Calculated properties

Calculations on Au5Pd4Y in C2/m with r2SCAN yield an imaginary dielectric function ε2 (interband only) at 0.5 eV of 75, an imaginary dielectric function ε2 (interband only) at 0.75 eV of 46, an imaginary dielectric function ε2 (interband only) at 1 eV of 34, an imaginary dielectric function ε2 (interband only) at 1.25 eV of 27, an imaginary dielectric function ε2 (interband only) at 1.5 eV of 23 and an imaginary dielectric function ε2 (interband only) at 2 eV of 18. With r2SCAN, we obtain for Pt3Ca2Ge4 in Cmce an imaginary dielectric function ε2 (interband only) at 3 eV of 9.7 and an imaginary dielectric function ε2 (interband only) at 5 eV of 8.0. With r2SCAN, we obtain for BaRhIn5 in P4/mmm an imaginary dielectric function ε2 (interband only) at 0.5 eV of 35, an imaginary dielectric function ε2 (interband only) at 0.75 eV of 36, an imaginary dielectric function ε2 (interband only) at 1 eV of 41, an imaginary dielectric function ε2 (interband only) at 1.25 eV of 40, an imaginary dielectric function ε2 (interband only) at 1.5 eV of 35 and an imaginary dielectric function ε2 (interband only) at 2 eV of 20. Calculations on AuPtCa2 in Fm-3m with r2SCAN yield an imaginary dielectric function ε2 (interband only) at 0.5 eV of 2.2, an imaginary dielectric function ε2 (interband only) at 0.75 eV of 1.9, an imaginary dielectric function ε2 (interband only) at 1 eV of 3.6, an imaginary dielectric function ε2 (interband only) at 1.25 eV of 7.3, an imaginary dielectric function ε2 (interband only) at 1.5 eV of 15 and an imaginary dielectric function ε2 (interband only) at 2 eV of 18. With r2SCAN, we obtain for Ga5PtIrLa in Imm2 an imaginary dielectric function ε2 (interband only) at 0.5 eV of 38, an imaginary dielectric function ε2 (interband only) at 0.75 eV of 40, an imaginary dielectric function ε2 (interband only) at 1 eV of 36, an imaginary dielectric function ε2 (interband only) at 1.25 eV of 29, an imaginary dielectric function ε2 (interband only) at 1.5 eV of 24 and an imaginary dielectric function ε2 (interband only) at 2 eV of 21. With r2SCAN, we obtain for Mn3Ta2Ti in P4/mmm an imaginary dielectric function ε2 (interband only) at 0.5 eV of 30, an imaginary dielectric function ε2 (interband only) at 0.75 eV of 18, an imaginary dielectric function ε2 (interband only) at 1 eV of 13, an imaginary dielectric function ε2 (interband only) at 1.25 eV of 14, an imaginary dielectric function ε2 (interband only) at 1.5 eV of 20 and an imaginary dielectric function ε2 (interband only) at 2 eV of 29. With r2SCAN, we obtain for PdCo in Pmma an imaginary dielectric function ε2 (interband only) at 3 eV of 13 and an imaginary dielectric function ε2 (interband only) at 5 eV of 6.0. Calculations on Pd2InSn in Imma with r2SCAN yield an imaginary dielectric function ε2 (interband only) at 3 eV of 13 and an imaginary dielectric function ε2 (interband only) at 5 eV of 6.6.